Calculated properties

[GAM] monoclinic NiP2, -1.5% (010) biaxial strain: lowest optical phonon at the zone centre (negative if imaginary) = 120.7 cm⁻¹
[r²SCAN] YAlSn (#187), lattice parameters set to LaAlSn values: lowest optical phonon at the zone centre (negative if imaginary) = -78.81 cm⁻¹
[PBEsol] NaLiMgTe2 (#156): lowest optical phonon at the zone centre (negative if imaginary) = 57.51 cm⁻¹, mean electronic relative permittivity = 5.509, long-wavelength refractive index (mean over directions) = 2.347
[PET-OMat-S (machine-learned potential)] CsRbK2ZnSb2 (#160): lowest optical phonon at the zone centre (negative if imaginary) = 18.60 cm⁻¹
[PBEsol] Y3Ru2In (P4/mmm), -2% biaxial strain in the (110) plane: lowest optical phonon at the zone centre (negative if imaginary) = 62.06 cm⁻¹
[r²SCAN] Al2SeSTe (#9), lattice parameters set to Ga2SeSTe values: lowest optical phonon at the zone centre (negative if imaginary) = 53.57 cm⁻¹
[SevenNet-l3i5 (machine-learned potential)] TiIrAl4 (#65): lowest optical phonon at the zone centre (negative if imaginary) = 73.46 cm⁻¹
[r²SCAN] tetragonal YOF (P4/nmm): lowest optical phonon at the zone centre (negative if imaginary) = 135.6 cm⁻¹, mean electronic relative permittivity = 3.207, long-wavelength refractive index (mean over directions) = 1.791, birefringence (extraordinary less ordinary index) = -0.122 [measured: refractive index 1.728 (tetragonal, at 589 nm, middle principal value)]